Simulation summary

Calculations on a CH3NCH2 adsorbate on Si-terminated Mo3Si(110) bearing 8.9 C atoms nm⁻² (1.35 nm² cell) with rev-vdW-DF2 (remark: the surface itself rearranges; may include a further rebuilding of the surface) yield a shortest bond from adsorbate C to surface Mo of 2.26 Å, a shortest bond from adsorbate N to surface Si of 1.72 Å, a longest C-H bond length within the adsorbate of 1.11 Å and a longest C-N bond length within the adsorbate of 1.46 Å. Calculations on the CO2 adsorbate on a tetragonal MoSi2(112) slab with Si termination and a pre-existing O adlayer of 7.3 atoms nm⁻² (1.24 nm² cell) with rev-vdW-DF2 (remark: the surface itself rearranges; the layer rearranges into a lower form than its reference; the layer has a lower arrangement that the search missed; may include a further rebuilding of the surface) yield a shortest bond from adsorbate C to surface Mo of 2.13 Å, a shortest bond from adsorbate C to surface Si of 2.28 Å and a longest O-C bond length within the adsorbate of 1.35 Å.